With WC, we obtain for monoclinic ZrO2 (P21/c) (remark: doubtful: it includes the strain energy of another functional's geometry) an energy difference ΔE with respect to the fluorite structure of -46.10 meV per atom. With DFT (PBEsol), we obtain for anatase HfO2 (I41/amd) (remark: doubtful: it includes the strain energy of another functional's geometry) an energy difference ΔE with respect to the fluorite structure of -4.75 meV per atom.